First-principles data

| Crystal | Symmetry | Method | Result |
|---|---|---|---|
| Cu2S3 | P-3m1 | r²SCAN | energy of formation -0.11 eV/atom |
| Pb3Ta2S4 | R-3m | vdW-DF3-opt2 | volume 22.7 Å³/atom |